DFT results

Compound; Space group; Functional; Onset of strong absorption (10 per μm) [eV]; Reflectance at 589 nm [%]; Refractive index at 589 nm; Extinction coefficient at 589 nm; Refractive index at 193 nm; Extinction coefficient at 193 nm
Cu₂AgPS₄; #31; r2SCAN; 2.446; 28.78; 3.308; 0.149; 2.224; 1.466
GaAl₅AsP₅; #146; HSE06; 3.821; 24.70; 2.976; 0.000; 2.038; 3.017
SrH₂F₄; #70; PBEsol; 8.474; 3.213; 1.437; 0.000; 1.536; 0.000
Be₃Hg₂Se₃Te₂; #8; mTASK; 2.683; 22.88; 2.822; 0.165; 2.722; 1.246
CdH₂F₄; #70; TPSSh; 7.257; 3.175; 1.434; 0.000; 1.595; 0.008
Zr₂TiHfS₈; #5; r2SCAN+D3(BJ); 1.674; 38.46; 3.893; 1.167; 2.136; 1.827
MoBiN₃; #15; r2SCAN; 1.873; 35.78; 3.817; 0.755; 2.092; 1.929
Ga₃AlSe₂S₂Te₂; #1; HSE12; 3.482; 19.15; 2.556; 0.000; 2.618; 1.825
CoRhAs2P2; Pc; optPBE-vdW; 0.962; 50.23; 5.210; 1.820; 1.424; 2.498
RuCuLiBr₆; #146; rev-vdW-DF2; 0.294; 20.52; 2.372; 0.753; 2.086; 0.764
GaAgMg₂S₄; #121; LDA; 3.029; 21.95; 2.762; 0.057; 2.590; 1.741
ordered ZnS₀.₂₅Se₀.₇₅; #8; PBEsol; 2.955; 24.97; 2.975; 0.245; 1.670; 2.117